L12 ZrRh3 in Pm-3m, +1.2% biaxial strain in the (111) plane
functional: PET-MAD-S 1.6 (machine-learned potential)
strain energy Es: 5.927 meV atom⁻¹
average of the two in-plane principal stresses (tension taken as positive): 5.059 GPa

paramontroseite VO2 in Pnma, +2.4% biaxial strain in the (010) plane
functional: SevenNet-0 (machine-learned potential)
strain energy Es: 2.478 meV atom⁻¹
average of the two in-plane principal stresses (tension taken as positive): 0.542 GPa

MgCN2 in R-3m, rhombohedral, shear strain of +0.75% between the [11-20] and [1-100] directions
functional: DFT-PBEsol
strain energy Es: 0.097 meV atom⁻¹
shear stress: 0.383 GPa

CdZn2HgSeTe3 in Cm, +2% biaxial strain in the (001) plane
functional: PET-OMAD-S+D3(BJ) (machine-learned potential)
strain energy Es: 3.135 meV atom⁻¹
average of the two in-plane principal stresses (tension taken as positive): 0.860 GPa